Computed values

| crystal | symmetry | functional | calculated energy band gap [eV] |
|---|---|---|---|
| trigonal MnO₂S₂Sr₂Zn | P3m1 | TM | 1.05 |
| orthorhombic GaSn₂Y₂ | Immm | HISS | 0.00 |